Calculated properties

Calculations on a C atom (in C11H24N3Zr; bonded to 3 H and N; C-N 1.47 Å; one of 4 alike) of reacted ZrCp(NMe2)3 (turned into C11H24N3Zr (with H from the slab, on O)) on OH/H-terminated Si(100)-(2×1) (one of each per dimer, all OH on the same side of the dimer row) (coverage 0.85 per nm²) with PBEsol ΔSCF on r2SCAN+rVV10 geometries (remark: not checked against measurements; other products may be lower) yield a C 1s XPS peak shift on the binding-energy scale, referenced to the C site bonded to 3 H and N in the gas-phase ZrCp(NMe2)3 precursor of -0.49 eV.
Calculations on a C atom (in C12H34HfN4; bonded to 2 H, N and C; one of 4 alike) of reacted Hf(NEtMe)4 (turned into C12H34HfN4 (with H2 from the slab, on O)) on α-cristobalite SiO2(101) with 4.9 single silanols per nm² (coverage 0.61 per nm²) with HSE06 ΔSCF on r2SCAN+rVV10 geometries (remark: not checked against measurements; other products may be lower) yield a shift in C 1s core binding energy relative to carbon attached to 2 H, N and another C in Hf(NMeEt)4 gas of 1.07 eV.
With PBEsol ΔSCF on r2SCAN+rVV10 geometries, we obtain for a C atom (bonded to 2 H, O and C) of intact adsorbed EtOH on clean α-Al2O3(0001) slab (coverage 0.73 per nm²) (remark: not checked against measurements) a core-level C 1s binding-energy shift (relative to C bonded to 2 H, O and C in gaseous EtOH) of 0.16 eV.
Calculations on a C atom (bonded to H and 2 N; C-N 1.32 to 1.33 Å) of intact adsorbed 1,2,4-triazole on O(2×2)/Ru(0001) surface with hcp-site O at 1/4 ML coverage (coverage 0.99 per nm²) with r2SCAN ΔSCF on r2SCAN+rVV10 geometries (remark: not checked against measurements) yield a core-level C 1s binding-energy shift (relative to C bonded to H and 2 N in gaseous triazole, 1.32 and 1.34 Å from its heavy neighbours, after adding the adsorbate-free surface's work function) of -1.43 eV, an initial-state part of the C 1s shift (relative to C bonded to H and 2 N in gaseous triazole, 1.32 and 1.34 Å from its heavy neighbours, after adding the adsorbate-free surface's work function) of 1.16 eV and a final-state (screening) part of the C 1s shift (relative to C bonded to H and 2 N in gaseous triazole, 1.32 and 1.34 Å from its heavy neighbours, after adding the adsorbate-free surface's work function) of -2.59 eV.
With RPBE ΔSCF on r2SCAN+rVV10 geometries, we obtain for a C atom (bonded to O and Mo; one of 3 alike) of intact adsorbed Mo(CO)6 on pristine W(110) (coverage 0.88 per nm²) (remark: not checked against measurements; at best metastable, as a reacted form is lower) a chemical shift ΔEb of the C 1s photoelectron line after adding the work function of the surface without adsorbates, taking C attached to O and Mo in gas-phase Mo hexacarbonyl as zero of -2.52 eV.
With PBEsol ΔSCF on r2SCAN+rVV10 geometries, we obtain for a C atom (bonded to H and 2 C, and to Mo of the surface; C-C 1.43 to 1.45 Å, C-surface Mo 2.20 Å; one of 2 alike) of intact adsorbed pyridine on bare Mo(110) (coverage 0.89 per nm²) (remark: not checked against measurements) a core-level C 1s binding-energy shift (relative to C bonded to H and 2 C in gaseous pyridine, 1.39 and 1.39 Å from its heavy neighbours, after adding the adsorbate-free surface's work function) of -1.98 eV.
With r2SCAN ΔSCF on r2SCAN+rVV10 geometries, we obtain for a C atom (bonded to O and Ru, and to Cu of the surface; one of 2 alike) of intact adsorbed tricarbonyl(1,3-cyclohexadiene)ruthenium on pristine Cu(111) (coverage 1.14 per nm²) (remark: not checked against measurements; at best metastable, as a reacted form is lower) a core-level C 1s binding-energy shift (relative to C bonded to O and Ru in gaseous Ru(chd)(CO)3, after adding the adsorbate-free surface's work function) of -2.22 eV, an initial-state part of the C 1s shift (relative to C bonded to O and Ru in gaseous Ru(chd)(CO)3, after adding the adsorbate-free surface's work function) of 1.01 eV and a final-state (screening) part of the C 1s shift (relative to C bonded to O and Ru in gaseous Ru(chd)(CO)3, after adding the adsorbate-free surface's work function) of -3.23 eV.
Calculations on a C atom (bonded to 2 H and 2 C; one of 2 alike) of intact adsorbed BuNH2 on amorphous Si3N4 bearing 4.3 NH2 groups and 4.3 NH groups per square nanometer (coverage 0.86 per nm²) with HSE06 ΔSCF on r2SCAN+rVV10 geometries (remark: not checked against measurements; one small patch, and a learned potential made the glass; the surface is metastable, as it has a lower form; a bond of the surface opens) yield a core-level C 1s binding-energy shift (relative to C bonded to 2 H and 2 C in gaseous BuNH2, 1.52 and 1.52 Å from its heavy neighbours) of -0.50 eV.